Compound  Space group  Method  Result
Y4Rh  I4_1/amd  DFT-r2SCAN  states at the Fermi level per eV per atom of its element (Y 4d) 0.95; states at the Fermi level per eV per atom of its element (Rh 4d) 0.11
BiScS2  P1  r2SCAN+rVV10  elastic constant (C24) 1.3 GPa; elastic constant (C25) -1.6 GPa; elastic constant (C26) 0.2 GPa; elastic constant (C34) 2.9 GPa; elastic constant (C35) 2.4 GPa; elastic constant (C36) -5.2 GPa